Relaxed structures from a DFT study of C on Al's site next to Y on Al's site in Al2O3 (R-3c)

They can include metastable forms, forms that only their symmetry keeps from distorting, and reference structures, such as a clean host or a free molecule. Many lattices were held, and may come from another functional. Learned potentials proposed many of the starting structures, and made any amorphous part.

A supercell with the defect (30 Al, 1 C, 48 O and 1 Y atoms, charge +2, net moment 1 μB), relaxed in r2SCAN:
80
Lattice="4.7596 8.2438 0 9.5191 0 0 4.7596 -2.7479 -8.6642" pbc="T T T"
Al 14.267 -0.003 -8.416
Al 16.699 4.015 -8.351
Al 9.563 0.09 -8.342
Al 11.817 4.129 -8.345
O 17.301 5.607 -7.652
O 5.668 -1.387 -7.581
O 7.884 -0.157 -7.617
O 12.604 -0.087 -7.594
O 10.299 1.547 -7.591
O 8.1 2.689 -7.585
O 12.842 2.786 -7.626
O 10.207 4.041 -7.551
O 15.033 4.004 -7.554
O 10.395 -1.338 -7.546
O 15.004 1.453 -7.539
O 12.603 5.586 -7.538
Al 9.437 5.533 -6.776
Al 7.158 1.334 -6.738
Al 11.928 1.411 -6.746
Al 14.267 5.487 -6.682
Al 9.525 2.762 -6.26
Al 7.126 -1.396 -6.238
Al 11.853 -1.345 -6.245
Al 14.306 2.751 -6.233
O 3.987 -1.491 -5.534
O 8.614 1.383 -5.461
O 13.334 1.401 -5.452
O 6.447 2.653 -5.457
O 8.753 -1.489 -5.354
O 6.429 0.075 -5.396
O 11.138 0.146 -5.438
O 11.177 2.668 -5.418
O 8.749 4.24 -5.447
O 13.562 4.215 -5.423
O 15.719 5.515 -5.404
O 10.976 5.527 -5.328
Al 4.711 0.049 -4.588
Al 9.52 0.044 -4.568
Al 7.112 4.127 -4.576
Al 11.917 4.107 -4.557
Al 9.405 5.427 -4.174
Al 11.883 1.415 -4.121
Al 7.156 1.465 -4.138
Al 14.308 5.47 -4.088
O 3.151 -0.091 -3.428
O 5.532 1.288 -3.381
O 9.788 6.973 -3.366
O 8.178 0.246 -3.264
O 7.893 2.914 -3.26
O 5.71 4.115 -3.251
O 10.306 1.295 -3.226
O 12.657 2.75 -3.179
O 10.455 4.153 -3.234
O 12.746 5.156 -3.241
O 7.819 5.392 -3.234
O 14.936 6.99 -3.229
Y 11.725 6.903 -2.698
Al 4.851 2.684 -2.507
Al 7.065 6.889 -2.475
Al 9.53 2.767 -2.413
Al 9.521 0.041 -1.906
Al 11.944 4.044 -1.892
Al 7.156 4.129 -1.932
O 1.672 -0.137 -1.073
O 4.07 1.124 -1.055
O 8.763 1.505 -1.063
O 6.192 2.724 -1.091
O 10.983 2.714 -1.059
O 4.067 3.909 -1.054
O 8.803 4.037 -1.075
O 6.471 5.655 -1.075
C 4.703 -0.001 -1.032
O 5.994 -0.005 -0.992
O 11.186 5.536 -0.981
O 13.342 6.924 -1.018
O 8.815 7.115 -0.999
Al 4.764 5.499 -0.266
Al 2.305 1.339 -0.184
Al 7.134 1.453 -0.184
Al 9.578 5.431 -0.157

A supercell with the defect (30 Al, 1 C, 48 O and 1 Y atoms, charge +2, net moment 1 μB), relaxed in HSE06:
80
Lattice="4.7596 8.2438 0 9.5191 0 0 4.7596 -2.7479 -8.6642" pbc="T T T"
Al 14.267 -0.003 -8.419
Al 9.562 0.089 -8.343
Al 16.698 4.016 -8.349
Al 11.818 4.129 -8.341
O 17.3 5.608 -7.655
O 5.667 -1.387 -7.584
O 7.884 -0.157 -7.619
O 12.604 -0.085 -7.596
O 10.298 1.55 -7.596
O 8.1 2.688 -7.587
O 12.842 2.786 -7.624
O 10.205 4.043 -7.553
O 10.397 -1.336 -7.548
O 15.004 1.452 -7.539
O 15.035 4.004 -7.55
O 12.599 5.585 -7.533
Al 9.434 5.535 -6.782
Al 7.159 1.334 -6.742
Al 11.923 1.41 -6.748
Al 14.268 5.49 -6.681
Al 9.525 2.763 -6.26
Al 7.128 -1.398 -6.238
Al 11.85 -1.339 -6.241
Al 14.306 2.756 -6.232
O 3.987 -1.486 -5.537
O 8.614 1.385 -5.462
O 13.333 1.402 -5.451
O 6.448 2.653 -5.459
O 8.748 4.243 -5.45
O 8.756 -1.489 -5.359
O 6.434 0.076 -5.403
O 11.141 0.151 -5.438
O 11.177 2.669 -5.419
O 13.561 4.217 -5.421
O 15.719 5.516 -5.404
O 10.972 5.537 -5.318
Al 9.523 0.043 -4.572
Al 4.731 0.066 -4.61
Al 7.11 4.128 -4.579
Al 11.912 4.11 -4.559
Al 9.396 5.434 -4.18
Al 11.888 1.402 -4.125
Al 7.166 1.468 -4.138
Al 14.305 5.47 -4.088
O 3.19 -0.104 -3.387
O 5.542 1.293 -3.391
O 9.756 7.003 -3.364
O 8.174 0.231 -3.269
O 7.899 2.915 -3.261
O 5.71 4.115 -3.254
O 10.311 1.289 -3.227
O 12.658 2.745 -3.181
O 10.453 4.161 -3.234
O 12.74 5.162 -3.241
O 7.817 5.388 -3.235
O 14.939 6.988 -3.232
Y 11.71 6.901 -2.69
Al 4.854 2.683 -2.516
Al 7.06 6.88 -2.473
Al 9.535 2.766 -2.418
Al 9.518 0.037 -1.908
Al 11.946 4.043 -1.893
Al 7.158 4.126 -1.932
O 1.67 -0.14 -1.072
O 8.763 1.504 -1.067
O 6.192 2.723 -1.094
O 10.984 2.714 -1.062
O 4.068 3.909 -1.057
O 8.804 4.036 -1.074
O 6.472 5.654 -1.076
C 4.701 -0.003 -1.021
O 5.988 -0.008 -0.996
O 4.074 1.118 -1.042
O 11.182 5.539 -0.983
O 13.334 6.921 -1.026
O 8.819 7.119 -0.981
Al 4.762 5.501 -0.27
Al 2.304 1.338 -0.185
Al 7.135 1.454 -0.184
Al 9.578 5.429 -0.154

A supercell with the defect (30 Al, 1 C, 48 O and 1 Y atoms, charge +2, net moment 1 μB), relaxed in PBEsol:
80
Lattice="4.7596 8.2438 0 9.5191 0 0 4.7596 -2.7479 -8.6642" pbc="T T T"
Al 14.267 -0.003 -8.412
Al 16.696 4.018 -8.35
Al 9.564 0.087 -8.341
Al 11.819 4.13 -8.347
O 5.671 -1.386 -7.58
O 7.884 -0.158 -7.617
O 12.604 -0.089 -7.591
O 10.301 1.549 -7.592
O 8.101 2.685 -7.588
O 12.844 2.788 -7.627
O 10.204 4.039 -7.555
O 15.031 4.005 -7.556
O 17.301 5.609 -7.647
O 10.397 -1.341 -7.548
O 15.003 1.455 -7.539
O 12.605 5.588 -7.542
Al 9.443 5.53 -6.773
Al 7.156 1.332 -6.741
Al 11.932 1.412 -6.748
Al 14.267 5.487 -6.685
Al 9.523 2.759 -6.259
Al 7.125 -1.395 -6.236
Al 11.859 -1.349 -6.243
Al 14.305 2.748 -6.23
O 3.993 -1.492 -5.525
O 8.612 1.379 -5.461
O 13.333 1.4 -5.45
O 6.448 2.652 -5.458
O 8.753 -1.49 -5.354
O 6.427 0.076 -5.39
O 11.136 0.145 -5.439
O 11.177 2.665 -5.42
O 8.749 4.238 -5.448
O 13.563 4.217 -5.421
O 15.719 5.516 -5.403
O 10.974 5.516 -5.342
Al 4.704 0.036 -4.571
Al 9.517 0.041 -4.565
Al 7.113 4.128 -4.578
Al 11.919 4.106 -4.558
Al 9.414 5.423 -4.166
Al 11.882 1.42 -4.117
Al 7.148 1.462 -4.136
Al 14.308 5.472 -4.085
O 3.141 -0.078 -3.442
O 5.524 1.279 -3.371
O 8.175 0.249 -3.255
O 7.889 2.915 -3.26
O 9.807 6.956 -3.348
O 10.3 1.294 -3.225
O 12.653 2.759 -3.179
O 5.709 4.115 -3.249
O 10.457 4.147 -3.235
O 12.742 5.164 -3.237
O 7.82 5.393 -3.233
O 14.935 6.993 -3.227
Y 11.73 6.908 -2.693
Al 4.845 2.684 -2.503
Al 7.076 6.897 -2.48
Al 9.526 2.766 -2.414
Al 9.524 0.041 -1.902
Al 7.152 4.13 -1.929
Al 11.938 4.051 -1.892
O 1.675 -0.136 -1.074
O 4.073 1.131 -1.061
O 8.765 1.506 -1.061
O 6.191 2.724 -1.089
O 10.98 2.716 -1.06
O 4.068 3.907 -1.059
O 8.802 4.036 -1.076
O 6.472 5.658 -1.077
C 4.704 -0.001 -1.037
O 5.998 -0.011 -0.992
O 11.188 5.542 -0.986
O 13.337 6.928 -1.019
O 8.808 7.115 -1.005
Al 4.764 5.499 -0.273
Al 2.308 1.342 -0.188
Al 7.134 1.448 -0.187
Al 9.575 5.435 -0.164

A supercell with the defect (30 Al, 1 C, 48 O and 1 Y atoms, charge +2, net moment 1 μB), relaxed in RPBE:
80
Lattice="4.7596 8.2438 0 9.5191 0 0 4.7596 -2.7479 -8.6642" pbc="T T T"
Al 14.267 -0.003 -8.412
Al 16.697 4.017 -8.355
Al 9.565 0.089 -8.341
Al 11.816 4.129 -8.345
O 5.667 -1.386 -7.579
O 7.887 -0.156 -7.617
O 12.605 -0.085 -7.592
O 10.304 1.547 -7.592
O 8.097 2.684 -7.589
O 12.841 2.788 -7.627
O 10.205 4.044 -7.553
O 15.034 4.008 -7.557
O 17.302 5.605 -7.648
O 10.391 -1.34 -7.546
O 15.006 1.45 -7.539
O 12.606 5.584 -7.541
Al 9.44 5.531 -6.773
Al 7.157 1.331 -6.74
Al 11.933 1.413 -6.748
Al 14.267 5.486 -6.685
Al 9.524 2.76 -6.259
Al 7.125 -1.396 -6.236
Al 11.857 -1.347 -6.243
Al 14.305 2.748 -6.231
O 3.99 -1.488 -5.527
O 8.616 1.379 -5.461
O 6.446 2.655 -5.457
O 6.425 0.071 -5.388
O 11.133 0.142 -5.439
O 13.337 1.399 -5.45
O 11.176 2.67 -5.42
O 8.747 4.235 -5.448
O 13.562 4.213 -5.422
O 15.723 5.516 -5.403
O 8.749 -1.486 -5.35
O 10.979 5.518 -5.337
Al 4.704 0.036 -4.571
Al 9.516 0.042 -4.564
Al 7.113 4.128 -4.576
Al 11.921 4.105 -4.557
Al 9.413 5.421 -4.166
Al 11.881 1.421 -4.117
Al 7.147 1.464 -4.135
Al 14.311 5.471 -4.086
O 3.137 -0.076 -3.435
O 5.525 1.277 -3.367
O 8.173 0.255 -3.252
O 7.892 2.913 -3.26
O 9.803 6.954 -3.347
O 10.302 1.299 -3.224
O 12.655 2.753 -3.177
O 5.705 4.113 -3.248
O 10.454 4.149 -3.234
O 12.75 5.16 -3.234
O 7.821 5.396 -3.231
O 14.936 6.989 -3.225
Y 11.733 6.905 -2.707
Al 4.845 2.681 -2.502
Al 7.075 6.896 -2.476
Al 9.526 2.766 -2.414
Al 9.524 0.041 -1.9
Al 11.939 4.049 -1.89
Al 7.152 4.129 -1.928
O 1.673 -0.133 -1.073
O 4.069 1.133 -1.071
O 8.762 1.503 -1.06
O 6.196 2.723 -1.09
O 10.985 2.715 -1.059
O 4.067 3.91 -1.056
O 8.8 4.04 -1.076
O 6.469 5.654 -1.075
C 4.705 -0.001 -1.042
O 6.002 -0.008 -0.998
O 11.186 5.539 -0.989
O 13.342 6.926 -1.021
O 8.809 7.111 -1.014
Al 4.763 5.499 -0.275
Al 2.308 1.342 -0.187
Al 7.135 1.448 -0.187
Al 9.576 5.435 -0.165
